First-principles data

| Compound | Symmetry | Method | K_0 [GPa] | measured |
|---|---|---|---|---|
| AuC18Si17Ta36 | P-6m2, No. 187 | DFT-r2SCAN | 235 | - |
| Cs2F6Ge | Fm-3m, No. 225 | r2SCAN+rVV10 | 22 | - |
| Au3Co2Ta3 | P2/m, No. 10 | DFT-r2SCAN | 193 | - |
| K4P2O6·4H2O | Cc, No. 9 | DFT-r2SCAN | 34 | - |
| B4Mg | C2/m, No. 12 | r2SCAN+rVV10 | 167 | - |
| wadsleyite (Mg2O4Si) | Imma, No. 74 | DFT-r2SCAN | 172 | bulk modulus = 172.6 GPa (β, 300 K, isothermal) |
| Mg12Ni5O21Ti2 | C2, No. 5 | DFT-r2SCAN | 167 | - |
| C3NY8 | R-3m, No. 166 | r2SCAN+rVV10 | 70 | - |
| Al4Sb2SnTe | P-42m, No. 111 | DFT-r2SCAN | 51 | - |
| AcGeNi | I41md, No. 109 | DFT-r2SCAN | 85 | - |
| Ba2Pt9SbSi5 | C2, No. 5 | DFT-PBEsol | 109 | - |
| Rh3Ru2 | P-3m1, No. 164 | DFT-r2SCAN | 302 | - |